Simulation summary

[r2SCAN meta-GGA] Al7CuLaCa (No. 99): DOS(E_F) = 0.25 per eV per atom
[r2SCAN meta-GGA] dicalcium stannate (Ca2SnO4) (No. 138): mean Bader charge on calcium atoms = 1.59 e, mean Bader charge on tin atoms = 2.56 e, mean Bader charge on oxygen atoms = -1.43 e